First-principles data

Q: What does r2SCAN shifted to the HSE06 gap give for hexagonal Mg₈ZnN₆ in P6₃/mcm, no. 193?
A: The calculated onset–gap separation (E_onset − E_gap) is 0.04 eV, the energy at which direct absorption first reaches 10 per micrometre is 3.62 eV, the 589 nm absorption coefficient due to k-conserving transitions is 0.00 per μm and the ideal PCE at 0.5 μm absorber thickness (direct transitions only) is 16.9 %.

Q: What does r2SCAN shifted to the HSE06 gap give for hexagonal SrSn₃O₄ in P6̄2c, no. 190?
A: The calculated onset–gap separation (E_onset − E_gap) is 0.11 eV, the energy at which direct absorption first reaches 10 per micrometre is 3.36 eV, the 589 nm absorption coefficient due to k-conserving transitions is 0.00 per μm and the ideal PCE at 0.5 μm absorber thickness (direct transitions only) is 13.4 %.